Simulation summary

bare W(110) slab, reaction Mo(NMe2)4 → C8H23MoN4* + H* (by C-H scission; Mo(NMe2)4 = tetrakis(dimethylamido)molybdenum) at a full inhibitor layer of acetylacetone (enol) (bound by Hacac → C5H7O2* + ½ H2; 2.7 per nm²), 1.48 nm² cell; r2SCAN+rVV10; Bader atomic charge of the W atom taking part in the reaction, at the transition state: 0.17 e; Bader atomic charge of the C atom taking part in the reaction, at the transition state: 0.45 e; Bader atomic charge of the H atom taking part in the reaction, at the transition state: -0.27 e